Computed values

HSE06 ΔSCF on r2SCAN geometries predicts that the Hf–vacancy complex (Hf_Si–V_N) in beta-Si₃N₄ (charge +1, on the N site with 3 Si at 1.73 Å, atom: N with 2 Si at 1.70 to 1.71 Å and 1 Hf at 1.98 Å, 2.0 Å from the defect) (remark: such values missed their lab check) has a N 1s XPS chemical shift vs. the equivalent site in the defect-free crystal of -0.20 eV and a ΔE_B(N 1s) relative to the perfect-crystal N site average of -0.10 eV.